Calculated properties

* Se-doped GaAlAs2 (P-4m2, 1.4×10²¹ cm⁻³, 6.25% of As sites substituted), periodically doped ordered alloy, neutral impurities, r2SCAN cell parameters from before doping, excluding SOC: LAK on r²SCAN geometries (remark: the same calculation in HSE06 missed its lab check; the sampled k-points may miss some valleys) Fermi level above the valence band edge 2.299 eV, rise of the absorption edge 0.366 eV, optical effective mass of the electrons 0.397 m_e, unscreened plasma energy 2.18 eV
* cubic SrTiO3 (Pm-3m) doped with H on 2.08% of the O sites (1.0×10²¹ cm⁻³), regularly spaced neutral dopants, constrained to the pristine r2SCAN cell, no SO coupling: TASK on r²SCAN geometries (remark: the same calculation in HSE06 missed its lab check) Fermi level above the valence band edge 3.004 eV, optical effective mass of the electrons 0.799 m_e, unscreened plasma energy 1.35 eV
* cubic SrTiO3 (Pm-3m) doped with H on 1.23% of the O sites (6.2×10²⁰ cm⁻³), regularly spaced neutral dopants, constrained to the pristine r2SCAN cell, no SO coupling: LAK on r²SCAN geometries (remark: the same calculation in HSE06 missed its lab check) Fermi level above the valence band edge 2.685 eV, optical effective mass of the electrons 0.785 m_e, unscreened plasma energy 1.04 eV
* In2O3 (Ia-3) at a substitutional Se doping level of 1.9×10²¹/cm³ (6.25% of In positions), periodic neutral impurity centers of point group 1, first coordination shell of 6 O, pristine r2SCAN lattice vectors, non-SOC calculation: TASK on r²SCAN geometries (remark: the same calculation in HSE06 missed its lab check; another form is close in energy, and other methods may prefer it) Fermi level above the valence band edge 4.174 eV, rise of the absorption edge 1.539 eV, optical effective mass of the electrons 0.527 m_e, unscreened plasma energy 2.23 eV
* Cl-substituted rutile GeO2 (P42/mnm) ([Cl] = 2.2×10²¹ cm⁻³, 3.12% of O sites), regularly spaced neutral dopants, constrained to the pristine r2SCAN cell, no SO coupling: r2SCAN (remark: the same calculation in HSE06 missed its lab check) Fermi level above the valence band edge 3.910 eV, rise of the absorption edge 1.759 eV, optical effective mass of the electrons 0.607 m_e, unscreened plasma energy 2.25 eV